Calculated properties

monazite-type SrCrO$_4$ was studied in DFT-r2SCAN, where its K$_0$ equals 61 GPa.
Within r²SCAN+rVV10, Hf$_4$AlSi in I422 is found to have an energy width of the hyperbolic regime of 0.00 eV, a chroma in the L*a*b* color space of 3, a L* value of 73, an a* of 2, a CIELAB b* of -2 and a smallest eigenvalue of the plasma frequency tensor of 2.94 eV.
MgZn3O4 in Pm-3m was studied in r²SCAN+rVV10, where its atomic volume equals 9.6 Å³/atom.
CuGeAsSe in Pmn2$_1$ (temperature: 300) was studied in Boltzmann equation in r²SCAN (remark: without scattering by electrons), where its r2SCAN BTE lattice thermal conductivity at 300 K, averaged over x, y and z equals 9.78 W/(m·K), its lattice thermal conductivity along the least conductive direction at 300 K (BTE, r2SCAN) equals 8.83 W/(m·K) and its highest-to-lowest directional ratio of lattice thermal conductivity κ$_l$ at 300 K obtained by solving the BTE with r2SCAN force constants equals 1.29.